Within DFT-PBEsol, the band of the Si-O stretch of OH bonded to Hf and Si (one mode per cell) at the reacting site after the step O-HfCl3* + H2S → O-HfCl2(SH)* + HCl (earlier: HfCl4 binds at O-H and loses Cl as HCl) on alpha-cristobalite SiO2 (101) surface carrying 4.9 × 10¹⁴ single silanols/cm² (1.6 nm² cell) (remark: not checked against measurements; the product may have lower forms) is found to have an IR band intensity per simulation cell (electric field along the surface normal) of 51 km/mol. Within r2SCAN+rVV10, the band of the wag of H bonded to Mo and Si (one mode per cell) at the reacting site before the step SiH2* → SiH* + H* (earlier: SiH4 dissociates at its bond to H, then the fragment gives H to the face) on clean (110) surface of molybdenum (1.1 nm² cell) (remark: not checked against measurements) is found to have an IR band intensity per simulation cell (electric field along the surface normal) of 0.0 km/mol. Within r2SCAN+rVV10, the band of the bend of CH bonded to two C (mixed with the bend of CH bonded to two C and Cu; bend of NH bonded to C and two Cu; the 2nd highest in wavenumber of 8 such; one mode per cell) at the reacting site after the step aniline → NHPh* + H* (aniline dissociates at a bond to H) on clean (111) surface of copper (0.9 nm² cell) (remark: not checked against measurements; the product may have lower forms) is found to have an IR band intensity per simulation cell (electric field along the surface normal) of 1.1 km/mol. Within DFT-PBEsol, the band of the bend of SiH bonded to three Si (4 modes per cell) beside the reacting site before the step Ge2H6(g) → GeH3* + GeH3* (at two bonded surface atoms (bare Ge and bare Ge)) on otherwise hydrogen-covered silicon (110) face (1.3 nm² cell) (remark: not checked against measurements; rough, from few k-points) is found to have an in-plane IR intensity per cell (x + y) of 1100 km/mol. Within rev-vdW-DF2, the band of the bend of CH bonded to two C and Ru (mixed with the bend of CH bonded to two C; the 3rd highest in wavenumber of 6 such; 3 modes per cell) at the reacting site after the step RuCp2 → Ru(C5H5)* + C5H5* on clean (111) surface of aluminum (1.1 nm² cell) (remark: not checked against measurements; the product may have lower forms) is found to have an IR band intensity per simulation cell (electric field along the surface normal) of 0.1 km/mol. Within DFT-PBEsol, the band of the antisymmetric deformation of CH3 bonded to C (4 modes per cell) at the reacting site after the step Ru(dmbd)(CO)3 → Ru(dmbd)(CO)2* + CO (dmbd = 2,3-dimethylbutadiene) on β-Si3N4(0001) functionalized with NH2 at 6.0/nm² and NH at 6.0/nm² (1.5 nm² cell) (remark: not checked against measurements; the product may have lower forms) is found to have an IR band intensity per simulation cell (electric field along the surface normal) of 9.8 km/mol. Within DFT-PBEsol, the band of the symmetric Ru-C stretch of CH3 bonded to three Ru (one mode per cell) at the reacting site after the step InMe3 → InMe2* + Me* on clean (0001) surface of ruthenium (1.0 nm² cell) (remark: not checked against measurements; the product may have lower forms) is found to have an IR band intensity per simulation cell (electric field along the surface normal) of 0.0 km/mol. The band of the W-F stretch of F bonded to W (the higher in wavenumber of 2 such; one mode per cell) at the reacting site before the step O-H* + O-WF5* → (O)2WF4* + HF (earlier: WF6 binds at O-H and loses F as HF) on amorphous InGaZnO4 surface model (OH coverage = 6.9 nm⁻²) (1.2 nm² cell) was studied in rev-vdW-DF2 (remark: not checked against measurements; one small patch, and a learned potential made the glass), where its IR band intensity per simulation cell (electric field along the surface normal) equals 9.6 km/mol. Within r2SCAN+rVV10, the band of the Hf-N stretch of NH bonded to three Hf (mixed with the antisymmetric Hf-O stretch of O bonded to three Hf; skeletal bend at Hf bonded to N and five O; the lower in wavenumber of 2 such; one mode per cell) at the reacting site after the step N-H* + HfCl4 → N-HfCl3* + HCl on aminated monoclinic HfO2(001) with surface densities of 3.8 bridging NH2/nm² and 3.8 bridging OH/nm² (1.1 nm² cell) (remark: not checked against measurements; the product may have lower forms; less sure, as it couples to atoms that were held) is found to have an IR band intensity per simulation cell (electric field along the surface normal) of 14 km/mol. Within DFT-PBEsol, the band of the C-H stretch of CH3 bonded to N (the lower in wavenumber of 2 such; 3 modes per cell) at the reacting site after the step Ti(NMe2)4 → Ti(NMe2)3* + NMe2* on bare Ir(111) (1.0 nm² cell) (remark: not checked against measurements; the product may have lower forms) is found to have an IR band intensity per simulation cell (electric field along the surface normal) of 0.9 km/mol. Within DFT-PBEsol, the band of the symmetric C-H stretch of CH2 bonded to C and N (one mode per cell) at the reacting site after the step Si-H* + Hf(NEtMe)4 → Si-Hf(NEtMe)3* + HNEtMe on Si0.5Ge0.5(100)-(2×1), with one H on each dimer atom (1.2 nm² cell) (remark: not checked against measurements; one random arrangement of the alloy; the product may have lower forms) is found to have an IR band intensity per simulation cell (electric field along the surface normal) of 13 km/mol. The band of the bend of OH bonded to two Al (the higher in wavenumber of 2 such; 2 modes per cell) at the reacting site before the step O-SiMe3* + TiCl4 → O-TiCl3* + SiMe3Cl (earlier: SiMe3(NMe2) binds at O-H and loses NMe2 as HNMe2) on hydroxylated (0001) surface of α-Al2O3 at a bridging OH coverage of 15.3 nm⁻² (1.4 nm² cell) was studied in rev-vdW-DF2 (remark: not checked against measurements), where its IR band intensity per simulation cell (electric field along the surface normal) equals 82 km/mol. Within r2SCAN+rVV10, the band of the C-H stretch of CH bonded to two C and Co (5 modes per cell) at the reacting site after the step CoCp(CO)2 → Co(C5H5)(CO)* + CO* on clean (111) surface of rhodium (1.0 nm² cell) (remark: not checked against measurements; the product may have lower forms) is found to have an IR band intensity per simulation cell (electric field along the surface normal) of 0.4 km/mol.